Calculated properties

## cobalt (Fm-3m), adsorbed H* on the (111) facet, (332) stepped surface, unreconstructed, close-packed B-type step with triangular microfacet, terrace width 11.3 Å, H in the step hcp site, 7.3 Å of step per H, coordination 2 terrace Co + 1 step-edge Co
RPBE on rescaled PBEsol geometries results
remark: not checked against measurements
E − E(most stable terrace site): 0.07 eV

## nickel monoaluminide (Pm-3m), adsorbed C* on the (110) facet, unreconstructed vicinal (5 4 -1), [1-11] step edges, 10.5 Å wide terraces, linear coverage of one C per 9.9 Å of step, step site with foot neighbours 1 Ni + 1 Al and terrace neighbours 1 Ni + 1 Al
DFT-PBEsol results
remark: not checked against measurements
E − E(most stable terrace site): 0.25 eV

## ruthenium (P63/mmc), adsorbed Br* on the (0001) facet, dense-packed B step with triangular microfacets, non-reconstructed (01-19) vicinal with an A-B-A-B step sequence and 10.5 Å mean step spacing, fcc-site Br* at the step, bound to 2 Ru_edge and 1 Ru_terrace, one every 8.1 Å of step
DFT-PBEsol results
remark: not checked against measurements
E − E(most stable terrace site): -0.22 eV

## aluminum (Fm-3m), adsorbed Cl* on the (111) facet, step-bound Cl* with 2 Al of the edge row in its first shell, 1 Cl* per 8.5 Å of close-packed B step (triangular microfacet), unreconstructed vicinal (332), 13.1 Å terraces
DFT-PBEsol results
remark: not checked against measurements
E − E(most stable terrace site): -0.32 eV